r2SCAN run on AgCd3 [P-6m2] finished: D_calc = 9.21 g/cm3, energy relative to competing phases = 20 meV per atom, atomisation energy per atom = 1.55 eV/atom, DOS(E_F) = 0.27 per eV per atom
r2SCAN run on RhZnIn2 [P42/mnm] finished: D_calc = 7.99 g/cm3, energy relative to competing phases = 8 meV per atom, atomisation energy per atom = 3.31 eV/atom, DOS(E_F) = 0.20 per eV per atom
r²SCAN+rVV10 run on Cu2Mg2Hg3CdGa2Te10 [C2] finished: D_calc = 6.15 g/cm3, energy relative to competing phases = 23 meV per atom, atomisation energy per atom = 2.74 eV/atom
r2SCAN run on MnFeSi4 [Cmce] finished: D_calc = 4.91 g/cm3, energy relative to competing phases = 22 meV per atom, atomisation energy per atom = 4.67 eV/atom
r²SCAN+U run on Mn2PtO6 [Pbcn] finished: D_calc = 7.66 g/cm3, energy relative to competing phases = 27 meV per atom
r²SCAN+rVV10 run on Ca2Y3Se4I2 [P-3m1] finished: D_calc = 4.99 g/cm3, energy relative to competing phases = 24 meV per atom, atomisation energy per atom = 4.85 eV/atom, DOS(E_F) = 0.32 per eV per atom
r2SCAN run on SrErNiH5 [P21/m] finished: D_calc = 6.07 g/cm3, energy relative to competing phases = 32 meV per atom
r²SCAN+rVV10 run on InAsSe [Pnma] finished: D_calc = 5.56 g/cm3, energy relative to competing phases = 41 meV per atom, atomisation energy per atom = 3.22 eV/atom